monoclinic potassium iron plutonium sulfide KFePuS3 in P21/m / r²SCAN+rVV10 / normalized first moment of the occupied Pu 5f projected density of states about the VBM -0.96 eV / 3p-projected electron count per S site in the occupied bands 4.7 / normalized first moment of the occupied S 3p projected density of states about the VBM -3.34 eV